tin titanium oxide (SnTi<sub>2</sub>O<sub>6</sub>) [#21] was studied in DFT (r2SCAN), where its CBM effective mass equals 1.59 m_0.
Within vdW-DF, scandium gallium oxide (Sc<sub>3</sub>GaO<sub>6</sub>) [#146] (biaxially strained by +3% in the (11-20) plane) is found to have a CBM effective mass of 1.75 m_0.
ordered CdS<sub>0.25</sub>Se<sub>0.5</sub>Te<sub>0.25</sub> [#6] (under uniaxial strain of +1.5% in the [010] direction, other dimensions fixed) was studied in DFT (PBE) (remark: doubtful: the gap is so narrow that the bands may be inverted), where its CBM effective mass equals 0.06 m_0.
Within DFT (r2SCAN), ordered Rb<sub>0.5</sub>K<sub>0.5</sub>H [#123] is found to have a CBM effective mass of 0.52 m_0.
tantalum vanadium oxide (TaVO<sub>5</sub>) [#11] (under uniaxial strain of -3% in the [100] direction, other dimensions fixed) was studied in DFT (r2SCAN) (remark: doubtful: the result may have an error that comes from the set-up or the analysis), where its CBM effective mass equals 3.39 m_0.
calcite-type GaBO<sub>3</sub> [#167] was studied in DFT (r2SCAN), where its CBM effective mass equals 0.57 m_0.
BaCa<sub>2</sub>PAs [#99] was studied in DFT (PBE), where its CBM effective mass equals 0.31 m_0.
Within WC, magnesium zinc oxide (Mg<sub>6</sub>ZnO<sub>7</sub>) [#166] is found to have a CBM effective mass of 0.39 m_0.
Within DFT (PBEsol), ordered In<sub>0.125</sub>Ga<sub>0.625</sub>Sc<sub>0.25</sub>N [#111] is found to have a CBM effective mass of 0.24 m_0.
scandium gallium indium nitride (ScGa<sub>2</sub>In<sub>3</sub>N<sub>6</sub>) [#12] (under uniaxial strain of +3% in the [001] direction) was studied in mBJ, where its CBM effective mass equals 0.19 m_0.
Within DFT (r2SCAN), SnSi<sub>5</sub>C<sub>6</sub> [#8] (biaxially strained by -1.2% in the (001) plane) is found to have a CBM effective mass of 0.37 m_0.
zinc oxide (ZnO) [#216] ((111) in-plane biaxial strain of +3%, no out-of-plane cell relaxation) was studied in LDA (VWN), where its CBM effective mass equals 0.10 m_0. In experiments on unstrained ZnO (phase not stated), the electron mass is 0.27 m_e (4 K).
Within DFT (PBEsol), Bi<sub>4</sub>NO<sub>4</sub>Br [#12] is found to have a CBM effective mass of 0.26 m_0.
Within DFT (PBEsol), ZnIn2O4 [Pnma] (+2.4% uniaxial strain along [100]) is found to have a CBM effective mass of 0.22 m_0.
Within GFN1-xTB (tight binding), a 2D sheet of ordered W<sub>0.5</sub>Mo<sub>0.5</sub>Se<sub>2</sub> (biaxial in-plane strain ε = +1%) is found to have a CBM effective mass of 0.54 m_0.
ZnY2Se4 [I-42m] was studied in GLLB-SC, where its CBM effective mass equals 0.86 m_0.